[MN12-SX] CsKS (#62): median energy of optical transitions = 6.210 eV
[PBEsol] Cu2ZnTiS4 (#31): median energy of optical transitions = 2.743 eV
[HSE12] In2AlAsSb2 (#1): median energy of optical transitions = 4.082 eV
[SCAN+rVV10] In2Ga3BAs6 (Pm): median energy of optical transitions = 3.823 eV
[TPSSh] Sb4SiSe7S (#160): median energy of optical transitions = 3.789 eV
[HSE06] BeAg2SiTe3Se (#1): median energy of optical transitions = 5.244 eV, mixing energy relative to BeAg2SiTe4 and BeAg2SiSe4 in the I-4 structure = 9.800 meV/atom
[PBEsol] CaH4O2BrCl (#8): median energy of optical transitions = 9.255 eV, mixing energy relative to CaH4O2Br2 and CaH4O2Cl2 in the C2/m structure = 1.847 meV/atom, hole effective mass (harmonic mean over directions) = 1.768 m_0
[mBJ] ZnHgV2O7 (#5): median energy of optical transitions = 6.271 eV
[PBEsol] Pb2Sn2SeTe2S (#6): median energy of optical transitions = 1.773 eV, mixing energy relative to Pb2Sn2SeTe3 and Pb2Sn2SeS3 in the R3m structure = 25.10 meV/atom
[HSE06+BSE] Mg2TeSe (#123): median energy of optical transitions = 4.740 eV
[HSE06] MgZnHf2N4 (C2): median energy of optical transitions = 7.743 eV, mixing energy relative to ZnHfN2 and MgHfN2 in the I-42d structure = -0.103 meV/atom
[PBEsol] SiGe3O8 (#81): median energy of optical transitions = 10.53 eV, mixing energy relative to SiO2 and GeO2 in the I-42d structure = 8.952 meV/atom
[PBEsol] cristobalite silicon dioxide (#92), neutral vacant oxygen site, 24-atom host supercell: median energy of optical transitions = 11.88 eV
[M06-2X] Ag2CdSnTe2SSe (P1): median energy of optical transitions = 7.583 eV
[N12] ScInW2O8 (P-3m1): median energy of optical transitions = 6.684 eV
[r2SCAN] Sr2BaBN3 (P4/mmm): median energy of optical transitions = 5.685 eV
[TM] OsIn3 (P42/mnm): median energy of optical transitions = 2.802 eV
[PBEsol] Mg4SnS3Te2 (Cm): median energy of optical transitions = 4.022 eV
[EV93] Cs2NiBrCl5 (#107), iodine replacing chlorine (site 1 of 2), 20% I-doped: median energy of optical transitions = 2.752 eV
[rev-vdW-DF2] LaBiO2I2 (#99): median energy of optical transitions = 5.029 eV
[PBEsol] SrPbBaBN3 (#139): median energy of optical transitions = 3.351 eV
[r2SCAN] indium tantalate (InTaO4) (#109), neutral vacant oxygen site (next to 2 In and 1 Ta), 24-atom host supercell: median energy of optical transitions = 6.591 eV
[HSE06] Sr2Te5Se (#35): median energy of optical transitions = 3.888 eV, mixing energy relative to SrTe3 and SrSe3 in the P-421m structure = 30.44 meV/atom
[HSE06] Zn2SnSe4 (#111): median energy of optical transitions = 6.010 eV
[HSE06] In2CrO6 (I-42m): median energy of optical transitions = 6.760 eV
[HSE06] LaLuW3O12 (Cc): median energy of optical transitions = 9.660 eV
[GW (G0W0@HSE06)] B4As3P (#215): median energy of optical transitions = 6.857 eV
[HSE06] Cd2ZrO4 (#95): median energy of optical transitions = 9.119 eV
[TPSSh] In4Al2P2Sb3As (#6): median energy of optical transitions = 4.120 eV
[DD-RSH-CAM] TlLaIn2Cl6 (#146): median energy of optical transitions = 8.403 eV
[r2SCAN] InGaZnO4 (Cm): median energy of optical transitions = 9.327 eV
[PBEsol] Cu2HfSe2S (#11): median energy of optical transitions = 3.069 eV, mixing energy relative to Cu2HfS3 and Cu2HfSe3 in the P21/m structure = -8.955 meV/atom